Within a mean-field microkinetic model on rev-vdW-DF2 (worse than guessing on published processes), thermal ALD of MoSi2 on Si-terminated hexagonal MoSi2(10-11) from MoI4, then SiH3CH3 (doses: 10 Pa for 2 s then 100 Pa for 10 s, with 5 s purges) (remark: this model missed its lab check; growth from the precursor alone may be false; saturation is unsure, as dense layers rebuild the surface; unlimited, CVD-like growth from an endless supply of gas, off the film's composition, with solid C favoured) is found to have a net Mo growth per cycle (200 °C) of 7.0 atoms/nm², a net Si growth per cycle (200 °C) of 0.00 atoms/nm², a net Mo growth per cycle (300 °C) of 130 atoms/nm², a net Si growth per cycle (300 °C) of 0.12 atoms/nm², a net Mo growth per cycle (400 °C) of 1900 atoms/nm² and a net Si growth per cycle (400 °C) of 5.0 atoms/nm².
Within a mean-field microkinetic model on r2SCAN+rVV10//rev-vdW-DF2 (worse than guessing on published processes), the MoCl4/N2H4 thermal ALD process for Mo on Mo(321) (doses: 10 Pa for 2 s then 100 Pa for 10 s, with 5 s purges) (remark: this model missed its lab check; every site acts as a step edge in the model; saturation is unsure, as dense layers rebuild the surface; no growth of Mo, with solid MoCl2 favoured; that may be false, as this functional puts deposition too far uphill) is found to have a net Mo growth per cycle (300 °C) of 0.00 atoms/nm².